DFT results

r2SCAN gives the (001) surface of AuAg3 in Cmcm (4.7 Å film) a ⟨dNN⟩ of 2.894 Å, a film thickness measured between the outermost atomic centers of 2.474 Å and a shortest interatomic contact of 2.891 Å.

r2SCAN predicts that a Cu2Pt2Y(100) slab in I4/mmm (3.7-Å-thick slab) has a ⟨dNN⟩ of 2.505 Å, a film thickness measured between the outermost atomic centers of 2.251 Å and a shortest interatomic contact of 2.369 Å.

HSE06+D3 gives a 2D sheet of HfTe5 (hafnium pentatelluride) in Cm (thickness of 2 layers) a ⟨dNN⟩ of 2.886 Å, an out-of-plane distance between the outermost atoms of 11.15 Å and a mean spacing of neighbouring layers of 7.141 Å.

PBEsol gives a (110)-cut slab of BAs (boron arsenide) (t ≈ 12 Å, outermost As atoms replaced with N) a ⟨dNN⟩ of 1.865 Å, an out-of-plane distance between the outermost atoms of 8.975 Å and a nearest-neighbor distance between a substituted site and the rest of the film of 1.517 Å.

r2SCAN predicts that a NiRu2Mo3(11-20) slab in P-6m2 (4.1-Å-thick slab) has a ⟨dNN⟩ of 2.481 Å, a film thickness measured between the outermost atomic centers of 2.535 Å and a shortest interatomic contact of 2.273 Å.

r2SCAN gives a Ni7Pt3(110) slab in Pmm2 (8.4-Å-thick slab) a ⟨dNN⟩ of 2.477 Å, a film thickness measured between the outermost atomic centers of 6.522 Å and a shortest interatomic contact of 2.404 Å.

PBEsol gives a (10-11)-cut slab of Rb2HfCl6 (rubidium hafnium chloride) (approximately 12 Å thick, {111} in cubic notation, with thallium replacing the outermost rubidium) a ⟨dNN⟩ of 2.632 Å, an out-of-plane distance between the outermost atoms of 8.646 Å and a nearest-neighbor distance between a substituted site and the rest of the film of 3.132 Å.

r2SCAN predicts that a Cu4Y3Si2(001) slab in C2/m (7.7-Å-thick slab) has a ⟨dNN⟩ of 2.491 Å, a film thickness measured between the outermost atomic centers of 5.528 Å and a shortest interatomic contact of 2.280 Å.

PBEsol predicts that a CuNi5(11-20) slab in P-6m2 (7.4-Å-thick slab) has a ⟨dNN⟩ of 2.361 Å, a film thickness measured between the outermost atomic centers of 6.127 Å and a shortest interatomic contact of 2.331 Å.

r2SCAN gives a Pd3Pt2Fe4(100) slab in C2/m (8.0-Å-thick slab) a ⟨dNN⟩ of 2.559 Å, a film thickness measured between the outermost atomic centers of 6.859 Å and a shortest interatomic contact of 2.518 Å.

PBEsol predicts that a (111)-cut slab of Mg8SiSn3 (t ≈ 12 Å, outermost Mg atoms replaced with Hg) has a ⟨dNN⟩ of 2.748 Å, an out-of-plane distance between the outermost atoms of 8.543 Å and a nearest-neighbor distance between a substituted site and the rest of the film of 2.575 Å.

HSE06 predicts that a BiCdCsBr6(11-20) slab in P312 (10.9-Å-thick slab) has a ⟨dNN⟩ of 2.787 Å, a film thickness measured between the outermost atomic centers of 11.07 Å and a shortest interatomic contact of 2.529 Å.

HSE06 predicts that the (110) face of AlNbO4 (aluminum niobate) in I41md (9.1-Å-thick slab) has a ⟨dNN⟩ of 1.847 Å, a film thickness measured between the outermost atomic centers of 8.764 Å and a shortest interatomic contact of 1.814 Å.

r2SCAN predicts that a ScYN2(010) slab in C2/m (9.9-Å-thick slab) has a ⟨dNN⟩ of 2.163 Å, a film thickness measured between the outermost atomic centers of 8.406 Å and a shortest interatomic contact of 2.092 Å.

r2SCAN gives a FeZrSb(10-10) slab in P63mc (11.2-Å-thick slab) a ⟨dNN⟩ of 2.668 Å, a film thickness measured between the outermost atomic centers of 10.28 Å and a shortest interatomic contact of 2.635 Å.

r2SCAN gives the (100) surface of CuSn4 in P4/nbm (12.6 Å film) a ⟨dNN⟩ of 2.657 Å and a shortest interatomic contact of 2.627 Å.